Calculated properties

AM05 gives Ba₃Ga₂Ge₂ (space group Immm, No. 71) (biaxial ε∥ = +2.4%, (001) plane) a calculated band gap of 0.00 eV. PBEsol gives Nb₃Co₂NiSi₃ (space group P3m1, No. 156) (under uniaxial strain of +2% in the [0001] direction) a density of states within about 0.2 eV of the Fermi level of 0.429 states/eV per atom, an energy relative to the unstrained cell of 2.754 meV/atom and a uniaxial stress, positive in tension of 3.392 GPa. rVV10 predicts that C₃₄H₂₈N₄ (space group C2/m, No. 12) has a lowest optical phonon at the zone centre (negative if imaginary) of 26.97 cm⁻¹. MACE-MPA-0 (machine-learned potential) predicts that Pd₆In (space group R3̄, No. 148) has a formation energy of -0.16 eV per atom. HSE06+D3(BJ) predicts that C₆Cl₄O₂ (space group P2₁/c, No. 14) (at 4.5 GPa) has a lowest optical phonon at the zone centre (negative if imaginary) of 34.27 cm⁻¹. PET-OMat-S (machine-learned potential) gives Ni₄Zn₅ (space group I4/mmm, No. 139) a bulk modulus of 131 GPa. LDA predicts that VFeNi₄ (space group Cmmm, No. 65) (in the unit cell of VFePd₄) (remark: doubtful) has a net magnetic moment of 0.00 μB per atom. N12 gives Ru₉Pt (space group P6̄m2, No. 187) a density of states within about 0.2 eV of the Fermi level of 0.897 states/eV per atom.